DFT results

formula & space group & case & functional & remark & result \\
\hline
amorphous In-Ga oxide (In:Ga = 3:1) & - & Ga atom (with a share of the trapped electrons; neighbours O at 1.86, 1.88 and 1.89 Å; nearest metal In at 2.74 Å; 1.31 Å from the defect) at an O vacancy holding one H (charge -1; as H on metal; the missing O was bonded to 3 In and 1 Ga; nearest metals Ga at 1.3 Å, In at 1.7 Å, In at 2.6 Å, In at 2.6 Å and In at 3.7 Å) & r2SCAN meta-GGA & such values missed their lab check; a learned potential made the glass; metals trap two of the electrons, and in HSE06 such forms are almost never as stable as charge +1 & quadrupole coupling C_Q of ⁷¹Ga 35.8 MHz; field-gradient asymmetry η 0.32 \\
CO2(a) → CO(a) + O(a) on the Si-terminated (110) face of Mo5Si3 & - & - & harmonic transition-state theory on RPBE//rev-vdW-DF2 & the reactant is unbound in this method, so this means little & log10 of the forward rate constant in s⁻¹ (200 °C) 9.4; log10 of the forward rate constant in s⁻¹ (300 °C) 10.2; log10 of the forward rate constant in s⁻¹ (400 °C) 10.7 \\
gaseous WO(OMe) & - & name: methoxooxotungsten & ωB97X-D3(BJ) & - & zero-point energy 1.209 eV; lowest harmonic wavenumber 41 cm-1; highest harmonic wavenumber 3128 cm-1 \\
stepped H-terminated 4H-SiC(0001) surface with bilayer-high steps & - & reaction SiH2Cl2(g) + H* → SiH2Cl* + HCl(g) (exchange with a surface group; the two bonds swap partners) at a surface C atom at a step's edge, lateral cell area of 2.62 nm² & RPBE//r2SCAN+rVV10 & not checked against measurements & activation barrier (from the adsorbed state) 3.32 eV; transition-state energy (relative to the separated reactants) 3.49 eV; reverse barrier (from the adsorbed products) 1.71 eV; overall barrier (largest rise from any state to a later one, desorption included) 3.49 eV \\
wurtzite AlN & P63mc & vacancy of N next to interstitial H, charge +2, C3v symmetry, local vibrational mode: the only one, 2-fold degenerate & HSE06 at r2SCAN's lattice & the H fills the vacancy & harmonic wavenumber 958 cm-1 \\
supported Ag_3 cluster on bare TiN(100) & - & prior to any reaction with the substrate & RPBE & the same calculation in r2SCAN+rVV10 missed its lab check & energy of the heaped or upright form less the flat-lying form 0.63 eV \\
the gas-phase dissociation ZnMe(NCO)⁺ → ZnMe + NCO⁺ & - & - & ωB97M-V//ωB97X-D3(BJ) & not checked against measurements & dissociation energy at 0 K 6.05 eV \\
native oxide of Co metal (wurtzite CoO(0001) model, 5.7 bridging OH groups per nm²) & - & full inhibitor layer of aniline (bound by aniline + OH* → C6H6N* + H2O), 1.40 nm² slab cell, inhibitor loading 3.6 molecules/nm² & r2SCAN+rVV10 & this method missed its lab check on layers' densities and losses; the layer with a gap isn't in its best packing & reaction energy of putting back the most weakly held molecule -0.07 eV \\
gaseous InMe(NEtMe) & - & name: (ethylmethylamido)(methyl)indium & B2GP-PLYP-D3(BJ)//ωB97X-D3(BJ) & not checked against measurements & vertical ionization energy 7.02 eV; adiabatic ionization energy 5.86 eV; vertical electron affinity 1.06 eV; adiabatic electron affinity 1.58 eV; anion vertical detachment energy 1.85 eV \\
rutile-type TiO2–SnO2 superlattice with (100) interfaces & - & fully relaxed P2/m cell, 3/1 cation-plane repeat, ideal rutile coordinate system & DFT-LDA & the same calculation in r2SCAN+rVV10 missed its lab check; functionals disagree on whether it's polar; undoped rutile TiO2 comes out much too soft & soft-mode frequency along a 214 cm-1; soft-mode frequency along b 195 cm-1; soft-mode frequency along c 33 cm-1; soft-mode share of the ionic permittivity along a 0.57; soft-mode share of the ionic permittivity along b 0.78; soft-mode share of the ionic permittivity along c 0.97 \\
m-phase ZrO2 (P21/c), Al dopant at 6.25% of cation sites, O vacancies at 1.56% (charge-compensating) and 3.12% (uncompensated) of O sites & - & 0 GPa, Zr30Al2O61 quasirandom supercell, single configuration & HSE06 on r2SCAN+rVV10 geometries & not checked against measurements & highest filled level relative to the polar Pca21 phase's (aligned at the anions) 0.34 eV; lowest empty level relative to the polar Pca21 phase's (aligned at the anions) 0.24 eV \\
polar o-HfO2 co-doped on the cation sublattice with Gd (3.12%) and Ta (3.12%) & - & fully relaxed, one Hf30GdTaO64 special quasirandom structure (SQS), single-domain, x_1 along the long axis and x_3 along P, with P referenced to fluorite & r2SCAN+rVV10 & not checked against measurements & piezoelectric constant e33 -1.45 C/m²; piezoelectric constant e31 -1.67 C/m²; piezoelectric constant e32 -1.48 C/m²; piezoelectric constant e15 -0.24 C/m²; piezoelectric constant e24 0.66 C/m² \\
alpha-quartz SiO2 & P3221 & interstitial Fe, charge +1, spin 3/2, about C2 symmetry, nucleus: Si with 4 O at 1.59 to 1.64 Å, 2.73 Å from the atom with the most spin & HSE06 hybrid DFT & the isotropic part lacks core polarization & isotropic ²⁹Si hyperfine coupling a 1.83 MHz; axial ²⁹Si hyperfine coupling b (A∥ = a + 2b) -0.74 MHz \\
a-GaZnO (Ga:Zn = 1:1) & - & Ga atom (bonded to 4 O; 3.94 Å from the defect) at interstitial H (charge -1; as H on metal; nearest metals Zn at 1.7 Å, Zn at 1.9 Å, Ga at 2.4 Å, Ga at 3.2 Å and Zn at 3.3 Å) & r2SCAN meta-GGA & not checked against measurements; a learned potential made the glass; usually not the lowest form at this charge; without the cell's charged background, about 0.2 eV higher per unit of positive charge; with the core hole its sign may differ & initial-state Ga 1s binding-energy shift (relative to its element's mean in the defect-free film) 0.27 eV; initial-state Ga 1s binding-energy shift (relative to the same atom without the defect) 0.06 eV \\
adsorbate-free Mo(110) & - & C atom (in C3H7Si; bonded to 3 H and C) of reacted Si(nPr)Cl3 (split into C3H7Si (on Mo) and 3 × Cl (on Mo)), 0.89 nm⁻² coverage & r2SCAN on r2SCAN+rVV10 geometries & other products may be lower; the hole is probably overscreened in this small cell; a charge-transfer final state, so the main line may lie higher & Bader charge of C (with the core hole, counting its charge) -1.10 e; adsorbate's gain of Bader electrons with the core hole (which overstates the charge transfer) 0.73 \\
amorphous InGaZnO4 quenched at 270 K/ps & - & O atom (bonded to 2 Ga and 1 Zn; 2.52 Å from the defect) at interstitial H (charge -1; as H on metal; nearest metals Ga at 1.8 Å, Zn at 1.8 Å, Zn at 2.0 Å, Ga at 2.7 Å and In at 3.5 Å) & r2SCAN meta-GGA & not checked against measurements; a learned potential made the glass; usually not the lowest form at this charge; without the cell's charged background, about 0.2 eV higher per unit of positive charge; with the core hole its sign may differ & initial-state O 1s binding-energy shift (relative to its element's mean in the defect-free film) -0.03 eV; initial-state O 1s binding-energy shift (relative to the same atom without the defect) -0.28 eV \\
Si (001) (2×1 phase, H-capped elsewhere) & - & band of the rock of SiH3 bonded to Si (2 modes per cell) at the reacting site after the step Si2H6(g) → Si2H5* + H* (at the two atoms of one dimer (bare Si and bare Ge)), A_cell = 2.4 nm² & GGA-PBEsol & not checked against measurements; the product may have lower forms & infrared intensity (per cell, field normal to the surface) 7.2 km/mol \\
gas-phase dissociative electron attachment e⁻ + AlMe2(nBu) → AlMe2 + nBu⁻ & - & - & B2GP-PLYP-D3(BJ)//ωB97X-D3(BJ) & not checked against measurements & thermochemical threshold energy at 0 K 3.39 eV \\
TaSi2 (tantalum disilicide) & P6_222, No. 180 & Ge_Ta defect & RPBE + defect scattering theory & not checked against measurements & residual resistivity in the dilute limit (averaged over directions) 64.1 μΩ cm per at.% \\
the gas-phase dissociative ionization e⁻ + YHCl2 → YCl2 + H⁺ + 2 e⁻ & - & - & r2SCAN-D4//ωB97X-D3(BJ) & not checked against measurements & thermochemical threshold energy at 0 K 16.53 eV \\
wurtzite GaN & P63mc & F on N's site next to a vacancy of Ga, charge 0, spin 1/2, about C1 symmetry, nucleus: Ga with 4 N at 1.92 to 1.95 Å, 1.92 Å from the atom with the most spin & r2SCAN on HSE06 geometries & the isotropic part lacks core polarization; in a test radical the isotropic part was over 25% off the all-electron value & isotropic ⁶⁹Ga hyperfine coupling a -107 MHz; axial ⁶⁹Ga hyperfine coupling b (A∥ = a + 2b) 0.97 MHz \\
anatase TiO2 (100) (bulk I41/amd, free-standing slab, 8 cation layers) & - & 4 adsorbed H2O per face in a 2×1 cell (72 Å²) & r2SCAN+rVV10 & not checked against measurements & mean cation Bader charge in cation layer 1 (counted from the surface, mean of both faces) 2.35 e; mean cation Bader charge in cation layer 2 (counted from the surface, mean of both faces) 2.35 e; mean cation Bader charge in cation layer 3 (counted from the surface, mean of both faces) 2.36 e; mean cation Bader charge in cation layer 4 (counted from the surface, mean of both faces) 2.36 e \\
bixbyite In2O3 & Ia-3 & vanadium (V, which isn't a vacancy) on In's site, on the 24d site with 6 O neighbours at a mean 2.19 Å & HSE06 hybrid DFT & less sure for a partly filled d or f shell; the host's gap may be too narrow; this method missed its lab check & transition level above valence band (+2/+1) 1.55 eV; transition level below conduction band (+2/+1) 1.06 eV; transition level above valence band (+1/0) 2.26 eV; transition level below conduction band (+1/0) 0.34 eV \\
isolated Ru adatom on Ta(110) with 25% Al in the top layer & - & - & r2SCAN+rVV10 & the added element's arrangement is assumed & energy change on exchange with a surface atom -0.684 eV \\
second transition state in the aqueous cleavage of the P-O bond of [PH(O)2-OPH(O)2]²⁻ by water & - & 3 further explicit waters, in pure water, associative path; at this point: P-O breaks & ωB97M-V/SMD//B3LYP-D4 & continuum solvation is poor at so high a charge & P-O Wiberg bond order (bond to the leaving group) 0.26; intrinsic atomic orbital charge on the central P 1.93 e; intrinsic atomic orbital charge on the leaving O -1.08 e \\
Ru & P63/mmc & solute Mo on the (0001) surface, unreconstructed, with the B step (close-packed, with a triangular microfacet), on the vicinal (01-19) surface with terraces 10.5 Å wide on average, between A and B steps in turn, one Mo per 8.1 Å of step, relative to Mo in place of a top-layer Ru atom in the terrace's middle & GGA-PBEsol & not checked against measurements & site energy (in place of a step-edge Ru atom) 0.02 eV; site energy (in place of a top-layer Ru atom at the step's foot) -0.15 eV; site energy (attached to the step as an adatom, with the extra Ru atom at the bulk's energy) 0.67 eV; site energy (as an adatom on the terrace, with the extra Ru atom at the bulk's energy) 1.53 eV \\
baddeleyite-type hafnium oxide & - & N_O defect, charge 0, spin 1/2, on the O site with 3 Hf at a mean 2.08 Å, about C1 symmetry, nucleus: N with 3 Hf at 2.10 to 2.18 Å, part of the defect and with the most spin & r2SCAN on HSE06 geometries & this charge is never the stable one; in a test radical the isotropic part was over 25% off the all-electron value & isotropic ¹⁴N hyperfine coupling a 40.3 MHz; axial ¹⁴N hyperfine coupling b (A∥ = a + 2b) 36.0 MHz \\
porous low-k organosilicate glass (SiCOH) with two methyl groups per three Si atoms (simulated as Si27C18O45H54) & - & one Ar atom, at the bottleneck of one simulation cell, centered 2.81 Å from the nearest atom of the unperturbed glass, shortest guest–host contact Ar···H 2.88 Å & r2SCAN+rVV10 & the glass is a bond-switching model; the top is approximate, as no saddle converged & length of the hop over the barrier 2.2 Å; largest net move of an atom of the glass in the hop over the barrier 0.1 Å; barrier of that single hop from its shallower side (at coarser settings) 0.01 eV; barrier of that single hop from its deeper side (at coarser settings) 0.01 eV \\
tetragonal Hf0.5Zr0.5O2 (P42/nmc) whose cation sites are 6.25% Gd and 3.12% Ce and whose O sites are 1.56% vacant for charge compensation & - & 0 GPa, Zr15Hf14Gd2CeO63 quasirandom supercell, single configuration & r2SCAN+rVV10 & not checked against measurements & Hill bulk modulus 195 GPa; Hill shear modulus 56 GPa \\
gas-phase electron-impact dissociative ionization HfCl3(OH) + e⁻ → OH⁺ + HfCl3 + 2e⁻ & - & - & ωB97M-V//ωB97X-D3(BJ) & not checked against measurements & thermochemical threshold energy at 0 K 18.76 eV \\
gas-phase reaction SiMe3(NMe2) + NH3 → SiMe2(NH2)(NMe2) + CH4 & - & - & CCSD(T)//PBE0-D3(BJ) & - & reaction enthalpy at 298 K -66.9 kJ/mol \\
clean NiSi(010) slab (Miller indices referred to the Pnma cell with b shortest) & - & Si atom (in SiH2; bonded to 2 H, and to 2 Si of the surface) of reacted SiH2I2 (split into SiH2 (on Ni and Si), I (on Ni) and I (on Si)), 0.89 nm⁻² coverage & r2SCAN ΔSCF on r2SCAN+rVV10 geometries & not checked against measurements; the thin slab distorts; the surface is metastable, as it has a lower form; other products may be lower & core-level Si 2p3/2 binding-energy shift (relative to Si bonded to 2 H and 2 I in gaseous SiH2I2, after adding the adsorbate-free surface's work function) -3.72 eV; initial-state part of the Si 2p3/2 shift (relative to Si bonded to 2 H and 2 I in gaseous SiH2I2, after adding the adsorbate-free surface's work function) -0.91 eV; final-state (screening) part of the Si 2p3/2 shift (relative to Si bonded to 2 H and 2 I in gaseous SiH2I2, after adding the adsorbate-free surface's work function) -2.81 eV \\